DFT results

GeSi₃O₈ [No. 12], +1% uniaxial strain along [001] by PBEsol => longest Ge bond length in the first coordination shell 1.910 angstrom, mean transverse strain ε_trans -0.297 %